First-principles data

Compound & System & Theory & Remark & Spin-up minus spin-down electron count in the atom's Voronoi cell [electrons] \\
\hline
diamond cubic silicon & Zn_Si-V_Si associate, charge -2, spin 1, about C3v symmetry, nucleus: Si with 3 Si at 2.33 to 2.36 Å and 1 Zn at 2.38 Å, 4.33 Å from the atom with the most spin, mean of 3 alike & DD-PBE0 on HSE06 geometries & - & 0.033 \\
4H-silicon carbide & P_Si-O_i associate, 4H polytype, charge 0, spin 1/2, on the hexagonal site of Si, about Cs symmetry, nucleus: Si with 4 C at 1.84 to 1.88 Å, 2.75 Å from the atom with the most spin & r2SCAN on HSE06 geometries & this charge is never the stable one & 0.024 \\